γ-CuTi (P4/nmm, no. 129), (100) face, 4.6 Å slab / PBEsol / N(E<sub>F</sub>) 0.916 states/eV per atom
Si<sub>2</sub>CGe (R3m, no. 160), (11-20) face, 6.9 Å slab / PBEsol / N(E<sub>F</sub>) 0.300 states/eV per atom
SnNiTi<sub>2</sub> (Ama2, no. 40), (100) face, 9.1 Å slab / PBEsol / N(E<sub>F</sub>) 1.081 states/eV per atom
NiPtSi<sub>2</sub> (Pmn2<sub>1</sub>, no. 31), (010) face, 16.2 Å slab / PBE / N(E<sub>F</sub>) 0.438 states/eV per atom